First-principles data

Boltzmann transport with scattering in proportion to the density of states (r2SCAN's bands fitted to HSE06's, with spin-orbit coupling) run on Na6LaSb3 in No. 166, temperature: 900, bands: hse06, doping: 19 finished: Seebeck coefficient at 900 K and an electron concentration of 10¹⁹ cm⁻³ (scattering rate proportional to the DOS) = -441 uV/K, Seebeck coefficient α at n_h = 10¹⁹ cm⁻³ and T = 900 K with relaxation time τ ∝ 1/DOS = 402 uV/K
Boltzmann transport with scattering in proportion to the density of states (r2SCAN's bands fitted to HSE06's, with spin-orbit coupling) run on Zn4SbAsI2 in No. 121, temperature: 900, bands: hse06, doping: 19 finished: Seebeck coefficient at 900 K and an electron concentration of 10¹⁹ cm⁻³ (scattering rate proportional to the DOS) = -208 uV/K, Seebeck coefficient α at n_h = 10¹⁹ cm⁻³ and T = 900 K with relaxation time τ ∝ 1/DOS = 403 uV/K